We ran DFT (r2SCAN) on the (13-3) surface of Sc3SbSe2 in C2/c (ending in Sc3SbSe2 over Sc3SbSe2) and found that its surface energy is 0.92 J/m2. We ran DFT (r2SCAN) on the (110) surface of RhBe in Pm-3m (ending in RhBe over RhBe) and found that its surface energy is 2.43 J/m2. We ran DFT (r2SCAN) on the (112) surface of Y2Cu3Ga4Al in P-4m2 (ending in CuGa over Y2CuGa2Al) and found that its surface energy is 1.29 J/m2. When the (021) surface of DyCl3 in Cmcm (ending in Cl over Dy) is calculated with r²SCAN+rVV10, the surface energy is 0.24 J/m2.